DFT results

[r²SCAN] NbAuAl (11-20) (space group #187), 10.9 Å film: density of electronic states g(E) within roughly 0.2 eV on either side of the Fermi level = 0.572 states/eV per atom
[HSE] IrCo2Cu2Al5 (010) (space group #12), 8.0 Å film: density of electronic states g(E) within roughly 0.2 eV on either side of the Fermi level = 0.387 states/eV per atom
[HISS] Ca3ZrPd4 (space group #123): density of electronic states g(E) within roughly 0.2 eV on either side of the Fermi level = 0.410 states/eV per atom
[HSE] BaRh2In5 (010) (space group #71), 11.7 Å film: density of electronic states g(E) within roughly 0.2 eV on either side of the Fermi level = 0.484 states/eV per atom
[r²SCAN] MgCu5, (110)-oriented slab, about 10 Å thick ({311} on the underlying cubic axes): density of electronic states g(E) within roughly 0.2 eV on either side of the Fermi level = 0.334 states/eV per atom
[HISS] Mn2AsSb (space group P-6m2), (11-20) surface, 3.7 Å film: density of electronic states g(E) within roughly 0.2 eV on either side of the Fermi level = 0.285 states/eV per atom, largest local magnetic moment (spin contribution) = 4.351 μB
[HSE] LaCo2Ga5 (100) (space group #71), 6.0 Å film: density of electronic states g(E) within roughly 0.2 eV on either side of the Fermi level = 0.564 states/eV per atom
[HSE] Hf4NbC2N3 (110) (space group #107), 9.0 Å film: density of electronic states g(E) within roughly 0.2 eV on either side of the Fermi level = 0.218 states/eV per atom
[r2SCAN-L] HfNbSn (space group I4/mmm), (100) surface, 8.0 Å film: density of electronic states g(E) within roughly 0.2 eV on either side of the Fermi level = 1.210 states/eV per atom
[HSE] B19 MoRh (space group Pmma), (100) surface, 8.8 Å film: density of electronic states g(E) within roughly 0.2 eV on either side of the Fermi level = 0.680 states/eV per atom
[HISS] Y5SnSe4 (space group I4/m): density of electronic states g(E) within roughly 0.2 eV on either side of the Fermi level = 0.370 states/eV per atom
[GGA-PBEsol] SrZn2Sn2 (space group P21/m), (010) surface, 9.0 Å film: density of electronic states g(E) within roughly 0.2 eV on either side of the Fermi level = 0.322 states/eV per atom
[HSEsol+SOC] PtAg (010) (space group #59), 4.7 Å film: density of electronic states g(E) within roughly 0.2 eV on either side of the Fermi level = 0.386 states/eV per atom
[r²SCAN] HfTiCu (space group #129): density of electronic states g(E) within roughly 0.2 eV on either side of the Fermi level = 0.499 states/eV per atom
[HSE] ZrTi3Nb3 (001) (space group #11), 14.6 Å film: density of electronic states g(E) within roughly 0.2 eV on either side of the Fermi level = 0.935 states/eV per atom
[r²SCAN] Ba4IrCuZn2 (space group #187): density of electronic states g(E) within roughly 0.2 eV on either side of the Fermi level = 0.690 states/eV per atom